[DFT-r2SCAN] AlGaN2 [P3m1], (11-20) surface, 4.7 Å film: E_vac − E_CBM = 3.65 eV
[GAM] CsFeF4 [#129], Ra_Cs (site 2 of 2), 1 in every 4 substituted (remark: not the ground state; doubtful: the cell's symmetry or starting geometry may have kept it from a lower structure): energy of substitution = -3.08 eV
[rVV10] NbSn3S8 [#12]: V/N = 23.1 Å3/atom
[HSEsol] Y2CrMnO6 [P21/c], neutral antisite Mn on the Y sublattice, simulation box of 40 atoms (remark: not the ground state): total spin moment m_s of the cell = 32 Bohr magnetons, largest atomic spin magnetic moment = 4.366 Bohr magnetons
[DFT-r2SCAN] PtPd3Cu3 [#148], neutral Pd_Pt, 28-atom supercell: average displacement of first-nearest-neighbor atoms away from the defect site = 0.002 Å, maximum host-atom displacement Δr_max = 0.010 Å
[DFT-HSE06] In4Ga4As7Sb [Pm], neutral Ga vacancy (site 1 of 4), 32-atom cell, from the pure elements (remark: doubtful: it includes the strain energy of another functional's geometry): formation energy E_f = 3.15 eV
[DFT-HSE06] Fe11Si5 [Pm-3m], Ni substituting for Fe (next to 3 Fe and 5 Si), 1 in 22 (remark: doubtful: it includes the strain energy of another functional's geometry): energy of substitution = -1.57 eV
[MACE-MPA-0 (machine-learned potential)] FeMnAl2 [#123], Ni_Fe, 1 in every 8 substituted: energy of substitution = -0.66 eV